Computed values

Na2W2O7 [C2/m] by PBE => calculated electronic band gap 4.19 eV